First-principles data

## Sr2PtZn [P21/m]
r2SCAN results
stiffness matrix element C46: -0.2 GPa

## IrFeCuO6 [P-31c, #163]
r²SCAN+U results
net magnetization: 0.64 μ_B/atom

## YSn2Bi [P4/mmm]
r²SCAN+rVV10 results
ħω_p (intraband, unscreened): 6.75 eV
minimum unscreened plasma energy over polarizations: 6.08 eV
lowest-energy plasmon: 13.21 eV
−Re(ε)/Im(ε) at a wavelength of 633 nm: 0.59
solar energy absorption of an opaque layer: 24 %
visible light transmission (VLT) through a 10 nm film: 16 %

## UNa6O6 [R-3, #148]
r²SCAN shifted to the HSE06 gap results
refractive index in the long-wavelength limit: 1.73
high-frequency dielectric constant: 2.98
optical constant n at 589 nm: 1.76
Δn(λ → ∞): 0.016
optical birefringence at 589 nm: 0.017
V-number: 29

## Np3PbCs3S8 [R-3m, #166]
r²SCAN+rVV10 results
net magnetization: 0.67 μ_B/atom

## NpRu2 [Fd-3m]
r2SCAN results
free-carrier plasma frequency: 3.84 eV
root mean square (RMS) electron velocity on the Fermi surface: 3.25 ×10⁵ m/s
ρλ: 12.3 ×10⁻¹⁶ Ω m²
transport spin polarization: -6 %

## Ba4As2Se [Fd-3m, #227]
r²SCAN+rVV10 shifted to the HSE06 gap results
α_direct at λ = 589 nm: 0.45 per μm
theoretical maximum power conversion efficiency of a 0.5 μm thick solar cell from direct absorption: 17.6 %

## CeKSiS4 [P2_1/m, #11]
r²SCAN+rVV10 results
effective valence band density of states (300 K): 8.3e+20 cm⁻³
energy separation to the next valence band of the same spin: 0.00 eV
energy separation between the spin-up and spin-down valence-band maxima: 1.40 eV

## Cr2PtMnO8 [Cmmm, #65]
r²SCAN+U results
L*: 55
CIE a*: -1
CIELAB yellow-blue coordinate b*: -6
chroma in the CIE L*a*b* colour space: 6

## Sr6In2O [Fm-3m]
r2SCAN results
formation energy per atom: -0.91 eV/atom

## C12H8MnN8 [P2_1, #4]
r²SCAN+rVV10 shifted to the HSE06 gap results
energy at which direct absorption first reaches 1 per micrometre: 3.25 eV
calculated blueshift of the absorption onset from the bandgap: 0.01 eV
energy at which direct absorption first reaches 10 per micrometre: 4.33 eV
α_direct at λ = 589 nm: 0.00 per μm
theoretical maximum power conversion efficiency of a 0.5 μm thick solar cell from direct absorption: 1.9 %

## Ir4Ga3Al [P4/mmm], 193Ir Mössbauer spectrum
r2SCAN results
average Mössbauer isomer shift (IS) referenced to iridium metal: -1.11 mm/s